DFT results

* BiAg<sub>2</sub>Ba<sub>2</sub>As (space group P-6m2), superlattice with 1/1 periodicity: PBE+rVV10L electronic DOS in a window of about ±0.4 eV centered on the Fermi energy 0.101 states/eV per atom
* NiCoGe<sub>4</sub> (space group R-3m): MACE-MPA-0 (machine-learned potential) bulk modulus 124 GPa
* ordered Ta<sub>0.5</sub>Nb<sub>0.5</sub>N (space group Imm2), superlattice with 1/1 periodicity: LDA effective mass of electrons 0.46 m₀
* HgZnSeTe (space group R3m): PBEsol length of lattice vector a 4.315 Å, c-axis lattice parameter 21.03 Å, D<sub>calc</sub> 6.945 g/cm^3, average nearest-neighbour interatomic distance 2.538 Å, average distance from Hg to its 4 nearest neighbors 2.694 Å
* NiCo<sub>2</sub>Fe (space group P3m1): r²SCAN (remark: doubtful: it includes the strain energy of another functional's geometry) E<sub>f</sub> 0.02 eV atom⁻¹
* ordered Cd<sub>0.25</sub>Hg<sub>0.25</sub>Zn<sub>0.5</sub>S (space group P3m1), superlattice with 1/1 periodicity: PBE+D3(BJ) effective mass of electrons 0.11 m₀
* Bi<sub>2</sub>Te<sub>3</sub> (bismuth telluride), sheet, 2L, θ = 180°, Te aligned over a deeper Te atom: LDA theoretical bandgap energy 0.58 eV
* Ni<sub>2</sub>LaGe<sub>2</sub> (space group I4/mmm): LDA (remark: doubtful: it includes the strain energy of another functional's geometry) E<sub>f</sub> -0.71 eV atom⁻¹
* CoNiCu (space group P3m1): PBE E<sub>f</sub> 0.06 eV atom⁻¹
* InGaTe2, sheet, two layers, parallel, Te over a hollow: HSEsol theoretical bandgap energy 1.45 eV
* WSSe, sheet, bilayer, one layer rotated by 180°, S directly above W: LDA (remark: doubtful) EA 3.59 eV
* MgI<sub>2</sub> (magnesium iodide), sheet, two stacked monolayers, same orientation, iodine above deeper-lying iodine: r2SCAN+D3(BJ) EA 2.41 eV
* Co<sub>2</sub>CuMgN (space group P4/mmm), superlattice with 2/2 periodicity: PBE E<sub>f</sub> 0.22 eV atom⁻¹
* Cu<sub>2</sub>CeSiGe (space group I4mm): LDA electronic DOS in a window of about ±0.4 eV centered on the Fermi energy 1.179 states/eV per atom, electron spin polarization in an energy window around E<sub>F</sub> 40.51 %, highest spin moment of any atom 0.412 μB
* Bi2S3, sheet, two layers, parallel, S over S: LDA EA 5.61 eV
* Sb<sub>2</sub>SeTe<sub>2</sub>, sheet, untwisted bilayer, Se over deeper-lying Te: HSE06 (remark: doubtful) EA 4.05 eV
* AlHf<sub>2</sub>AsTe<sub>2</sub> (space group P-4m2): PET-OMat-S (machine-learned potential) E<sub>f</sub> -0.69 eV atom⁻¹
* BiSbSe<sub>2</sub>Te, sheet, parallel bilayer, Se-on-Bi stacking: HSE06 theoretical direct band gap 1.209 eV
* ordered Mg<sub>0.5</sub>Cd<sub>0.25</sub>Zn<sub>0.25</sub>S (space group C2/m): r²SCAN V/N 18.0 A^3/atom
* GaSe, sheet, two layers, parallel, Se over Se: LDA theoretical bandgap energy 1.75 eV
* WS<sub>2</sub> (tungsten disulfide), sheet, bilayer, 180° twist, S above a hollow site: HSE06 theoretical direct band gap 2.376 eV
* TaNbO4F2 (space group Pmma), 2 + 2 superlattice: PBE V/N 15.5 A^3/atom
* Ti4P2IBr (space group P-6m2), 1 + 1 superlattice: PET-OMat-S (machine-learned potential) E<sub>f</sub> -0.78 eV atom⁻¹
* PtSe<sub>2</sub> (platinum diselenide), sheet, parallel bilayer, Se-on-Pt stacking: PW91 EA 4.56 eV